DFT results

compound, symmetry, case, method, remark, result, lab value
TiMo2GaC2, P63/mmc, "neutral Ga-on-Ti antisite, 48-atom cell, from the pure elements", r2SCAN-L, doubtful: it includes the strain energy of another functional's geometry, defect formation enthalpy ΔHf 5.25 eV, -
SiSe2, No. 115, -, SCAN+rVV10, -, computed energy band gap 1.32 eV, SiSe2 (phase not stated): band gap = 2.4 eV